Calculated properties

Crystal, Case, Functional, Remark, Result
a-In-Ga-O (cation ratio In:Ga = 1:2), "O atom (neighbours Ga at 1.77 Å (which has 4 O), In at 2.01 Å (5 O)), quenched structure 4, no defects, broadening of 1 eV, energy axis shifted so the ZnO peak matches experiment", r2SCAN with a full core hole, such values missed their lab check; a learned potential made the glass, onset of the O K-edge absorption (where the cross-section reaches 0.25 Mb) 530.62 eV; centroid of the O K-edge absorption (over 528 to 548 eV) 538.10 eV; peak energy of the O K-edge absorption (1st of 3 peaks) 534.8 eV; peak energy of the O K-edge absorption (2nd of 3 peaks) 537.7 eV; peak energy of the O K-edge absorption (3rd of 3 peaks) 540.7 eV
(0001) surface of β-Si3N4 covered with NH2 (6.0 nm⁻²) and NH (6.0 nm⁻²), "reaction N-Zr(C5H5)(NMe2)2* + N2H4 → N-Zr(C5H5)(NMe2)(NHNH2)* + HNMe2 (co-reactant's ligand exchange; following N-H* + ZrCp(NMe2)3 → N-Zr(C5H5)(NMe2)2* + HNMe2; the grafted Zr is bonded to one NH of the surface), lateral cell size 1.50 nm²", rev-vdW-DF2//r2SCAN+rVV10, r2SCAN+rVV10 missed its lab check on barriers, "activation barrier (from the adsorbed state) 0.81 eV; transition-state energy (relative to the separated reactants) 0.34 eV; reverse barrier (from the adsorbed products) 0.40 eV; overall barrier (largest rise from any state to a later one, desorption included) 0.81 eV"
"initially bare Cu(111), after adding 9.1 Cl per nm²", "one impact of a neutral 15 eV Ar atom, incident along the normal, on a line that passes 0.84 Å from Cl 1.6 Å above the top and 0.17 Å from Cu 0.4 Å below the top, slab at 0 K, at the moment of the greatest force on the projectile", r2SCAN molecular dynamics, "one trajectory, not a mean", "force on the projectile 16.2 eV/Å; distance from the projectile to the nearest Cl atom 1.86 Å; depth of the projectile (below the host's highest atom, negative above it) -2.86 Å"
Re at the Cu(111)/TiN(111) coincidence interface with Ti-terminated TiN, "on the most loosely packed Cu site, 0.66 nm²/solute, 4:3 matched surface cells, rotated 30°, TiN strained by -2.4%/-2.4%", DFT (r2SCAN), "not checked against measurements; an idealized interface, with no sites tried inside the TiN", segregation energy from a substitutional site in bulk Cu (negative if bound) -1.17 eV